Computed values

Compound  Symmetry  System  Functional  Remark  Isotropic ⁹¹Zr hyperfine coupling a [MHz]
ordered Hf0.5Zr0.5O2  #7  nitrogen interstitial defect, polar orthorhombic phase, Hf and Zr in alternate (001) planes, charge -2, spin 1/2, about C1 symmetry, nucleus: Zr with 1 N at 2.11 Å and 7 O at 2.14 to 2.61 Å, 2.11 Å from the atom with the most spin  DD-PBE0 on HSE06 geometries  this charge is never the stable one; the isotropic part is numerically unsure by about 3 MHz; the isotropic part lacks core polarization  12.5